First-principles data

AlGa3GeAs2Se in Cm | r2SCAN meta-GGA (remark: doubtful) | CBM effective mass: 0.08 m_e
SbInSe2 in Cm | r2SCAN meta-GGA (remark: doubtful) | CBM effective mass: 0.25 m_e
CuLiNaPS4 in I-4, no. 82 | DFT-LDA | CBM effective mass: 1.26 m_e
Cl2Cs2K2O in I4/mmm, no. 139 | DFT (PBEsol) | CBM effective mass: 0.41 m_e
ordered Sr2TeBr0.5Cl1.5 in Cm, no. 8 | rVV10 (remark: doubtful) | CBM effective mass: 0.52 m_e
lithium palladium hydride Li2PdH4 in I4/mmm, no. 139 | mBJ | CBM effective mass: 0.43 m_e
ordered AlP0.8Sb0.2 in I-4, no. 82 | BEEF-vdW (remark: doubtful) | CBM effective mass: 0.34 m_e
GeO6PbSc2 in R3, no. 146 | r2SCAN+rVV10 | CBM effective mass: 0.79 m_e
ordered Mg0.5Cd0.5HfO3 in Amm2, no. 38 | r2SCAN meta-GGA | CBM effective mass: 0.44 m_e
rubidium magnesium cesium fluoride RbMgCsF4 in I4mm, no. 107 | r2SCAN meta-GGA | CBM effective mass: 0.50 m_e
ordered Zr0.5Ti0.5PtSi in P-4m2, no. 115 | MS1 | CBM effective mass: 0.56 m_e
CaLi2OTe in P4/mmm, no. 123 | LDA (VWN) | CBM effective mass: 0.31 m_e
AsGeNa in P3m1, no. 156 | SCAN+rVV10 | CBM effective mass: 0.23 m_e
CuIn3P2Se2 in P-4m2 | HLE17 | CBM effective mass: 0.07 m_e
GeIn2MgN4 in Pm, no. 6 | DFT (PBEsol) | CBM effective mass: 0.08 m_e
ordered MgAl1.5Ga0.5O4 in R-3m, no. 166 | DFT (PBEsol) | CBM effective mass: 0.35 m_e